Simulation summary

crystal & space group & functional & remark & result \\
\hline
Sc3TiPt4 & I4/mmm & DFT-r2SCAN & - & ε2 at 0.5 eV excluding the intraband (Drude) term 87; ε2 at 0.75 eV excluding the intraband (Drude) term 29; ε2 at 1 eV excluding the intraband (Drude) term 22; ε2 at 1.25 eV excluding the intraband (Drude) term 17; ε2 at 1.5 eV excluding the intraband (Drude) term 13; ε2 at 2 eV excluding the intraband (Drude) term 7.3 \\
Ti₂Ru₄Ga₃ intermetallic & P3̄m1 & DFT-r2SCAN & - & density of electronic states at εF 0.24 per eV per atom \\
Ba₈MgGa₂ intermetallic & Imm2 & DFT-r2SCAN & - & NN Ba–Ga separation 3.40 Å; NN Ba–Mg separation 3.60 Å \\
C8H10Br2Cl4N6O2Pd & P-1 & r2SCAN+rVV10 & - & energy separation between the two highest valence bands 0.00 eV \\
In2Rh3O8 & C2/m & DFT-r2SCAN & - & calculated total gap width in the non-metallic spin channel 1.47 eV \\
calcium germanide CaGe₃ & I4/mmm & DFT-r2SCAN & - & reflectance at 450 nm 63 %; reflectance at 550 nm 62 %; reflectance at 633 nm 69 %; reflectance at 650 nm 70 % \\
GaSeCl & Pmn2₁ & r2SCAN+rVV10 & - & number of electrons in occupied 4s states per Ga atom 1.0; normalized first moment of the occupied Ga 4s projected density of states about the VBM -6.68 eV; number of electrons in occupied 4p states per Ga atom 1.7; number of electrons in occupied 4p states per Se atom 4.3; normalized first moment of the occupied Se 4p projected density of states about the VBM -2.00 eV; number of electrons in occupied 3p states per Cl atom 5.4 \\
strontium nickel palladium germanide Sr₂NiPd₄Ge₃ & P4̄m2 & DFT-r2SCAN & - & mean Sr Bader volume 17.9 Å^3; mean Ni Bader volume 15.3 Å^3; mean Pd Bader volume 21.3 Å^3; mean Ge Bader volume 18.7 Å^3 \\
Co₂CrV₃P₆O₂₄ & P1 & r2SCAN+U & - & effective mass mn* for electrons 11° away from the c axis 15 m_e; me* at 10° from the (100) plane normal 25 m_e; conduction-band effective mass 14° off the ac-plane normal 35 m_e \\
Fe₅Ni₂Ir intermetallic & I4/mmm & DFT-r2SCAN & - & number of electrons in occupied 3d states per Fe atom 6.6; occupied Fe 3d band center relative to the Fermi level -3.25 eV; number of electrons in occupied 3d states per Ni atom 8.8; occupied Ni 3d band center relative to the Fermi level -2.63 eV; number of electrons in occupied 5d states per Ir atom 8.2; occupied Ir 5d band center relative to the Fermi level -3.74 eV \\
C₁₁H₁₁Cl₂N₃O₃ & P1̄ & DFT-HSE06 & - & calculated energy band gap 3.52 eV \\
lithium nickel cobalt oxide Li₃Ni₂CoO₆ & C2/m & r2SCAN+U & - & number of electrons in occupied 3d states per Ni atom 8.1; normalized first moment of the occupied Ni 3d projected density of states about the VBM -3.76 eV; number of electrons in occupied 3d states per Co atom 7.2; normalized first moment of the occupied Co 3d projected density of states about the VBM -2.32 eV; number of electrons in occupied 2p states per O atom 5.1; normalized first moment of the occupied O 2p projected density of states about the VBM -3.56 eV \\
Y₄Zn intermetallic & C2/m & DFT-r2SCAN & - & formation enthalpy -0.14 eV atom⁻¹ \\
BaCaZn3 & Cmcm & DFT-r2SCAN & metallic, and in good metals electrons carry most of the heat & ratio of bulk modulus to shear modulus 3.79; longitudinal elastic wave velocity (vl) 3.10 km/s; shear wave velocity 1.37 km/s; average speed of sound 1.54 km/s; TD 152 K; κph,min 0.36 W m⁻¹ K⁻¹ \\
Ni₂MgAsO₆ & P1 & r2SCAN+U & - & maximum sphere-projected spin moment 1.64 Bohr magnetons \\
silver manganese palladium oxide AgMnPdO₄ & Imma & r2SCAN+U & - & NN Mn–O separation 1.97 Å; NN Pd–O separation 2.03 Å; NN Ag–O separation 2.21 Å \\